Compound & System & Method & Remark & Atoms-in-molecules (AIM) charge on Rh in the ground state [e] & Atoms-in-molecules (AIM) charge on Rh with the core vacancy present and its charge counted [e] \\
\hline
bare Rh(111) surface & surface Rh atom (bonded to 9 Rh, and to Al of the adsorbate; level with the adsorbate-free surface's top heavy atom) beside intact adsorbed AlMe2(OiPr), surface coverage 1.01 nm⁻² & r²SCAN on r²SCAN+rVV10 geometries & partly dissociated, with a bond stretched by over 18%; at best metastable, as a reacted form is lower & -0.44 & -0.48 \\